Calculated properties

Hf₂ON₂ in Cmc2₁, #36 by derived from evGW0 from r2SCAN and from G0W0@r2SCAN -> band gap increase from G0W0 to evGW0 0.14 eV